Formula  Symmetry  Case  Functional  Result  expt.
Ru2CuAl3  Cmmm  under 7.5 GPa  HSE06  theoretical E_gap 0.00 eV  -
VMoSe3Te  P3m1  -  vdW-DF2  net magnetic moment μ 0.17 μ_B/atom  -
Sc4Al3N7  R-3m  -  vdW-DF2  mh* (harmonic average over directions) 0.467 m0  -
NaMnSe2  I-4m2  -  r2SCAN  volume per atom 23.7 Å³/atom  -
In3GaN2Sb2  Cm  -  r2SCAN  theoretical E_gap 0.00 eV  -
rutile GeO2  P42/mnm  +1.5% shear strain between [001] and [110]  r²SCAN+D3(BJ)  theoretical E_gap 2.60 eV  unstrained GeO2 (rutile, P42/mnm): optical gap = 5.35 eV (direct-allowed transition)
Ti2CSi  P63/mmc  +1.5% biaxial strain in the (0001) plane  HISS  volume per atom 12.8 Å³/atom  -
InAl4As4Sb  Imm2  -  LDA  mh* (harmonic average over directions) 0.176 m0  -